A Ga atom (bonded to 4 O; to 5 O without the defect; 2.39 Å from the defect) at an O vacancy (charge 0; the missing O was bonded to 2 In, 1 Ga and 1 Zn; nearest metals In at 2.1 Å, Zn at 2.2 Å, In at 2.3 Å, Ga at 2.4 Å and Zn at 3.3 Å) in amorphous InGaZnO$_{4}$ (a-InGaZnO$_{4}$) was studied in DFT (r2SCAN) (remark: not checked against measurements; a learned potential made the glass; with the core hole its sign may differ), where its Ga 1s XPS binding energy shift (initial-state approximation) referenced to the mean of all Ga sites in the defect-free film equals 0.90 eV and its initial-state Ga 1s core-level binding energy shift relative to the same atom in the defect-free structure equals 0.49 eV.